How well do first-principles methods describe NdCuAl (P-62m)?

Lattice constant a: expt.: 7.169 Å (Fe2P type) | calculated: DFT (PBEsol) 7.002 Å
Net moment: expt.: 0.6 μB (saturation moment per atom, Fe2P type, printed per rare-earth atom) | calculated: DFT (PBEsol) 1.137 μB/atom; v2-sregTM 1.102 μB/atom; r2SCAN meta-GGA 1.144 μB/atom; WC 1.156 μB/atom
Lattice constant c: expt.: 4.122 Å (Fe2P type) | calculated: DFT (PBEsol) 4.099 Å